First-principles data

Calculations on one Y atom on free-standing monolayer 1H-MoS2 with O in place of both S atoms of one column with rev-vdW-DF2 on r2SCAN+rVV10 geometries (remark: the same calculation in r2SCAN+rVV10 missed its lab check) yield an energy change from an adatom on the pristine sheet to the most stable site of -1.24 eV.

With HSE06+rVV10 on r2SCAN+rVV10 geometries, we obtain for one Pt atom on a free-standing octahedral (1T) HfSe2 monolayer missing one Se atom from its upper face (remark: the same calculation in r2SCAN+rVV10 missed its lab check) a transition-state energy for passing through the sheet, relative to an adatom on the pristine sheet of -0.64 eV.